We ran HSE06 on diffusion of the As interstitial or interstitialcy along the Σ19 (331)[1-10] symmetric tilt grain boundary in diamond-cubic Si (defect charge state 0) (remark: not checked against measurements) and found that its segregation energy with respect to the identical defect in bulk silicon (negative = favourable) is -1.98 eV.